Calculated properties

Within r²SCAN, an O atom (bonded to 3 In and 1 Zn; 3.42 Å from the defect) at an O vacancy holding one H (charge +1; as H on metal; the missing O was bonded to 2 In and 1 Ga; nearest metals Ga at 1.9 Å, In at 2.0 Å, In at 2.4 Å, Ga at 3.3 Å and Zn at 3.4 Å) in a-InGaZnO₄ model prepared by cooling at 3 K/ps (remark: not checked against measurements; a learned potential made the glass; without the cell's charged background, about 0.2 eV higher per unit of positive charge; with the core hole its sign may differ) is found to have an O 1s XPS binding energy shift (initial-state approximation) referenced to the mean of all O sites in the defect-free film of 0.30 eV and an initial-state O 1s core-level binding energy shift relative to the same atom in the defect-free structure of 0.14 eV.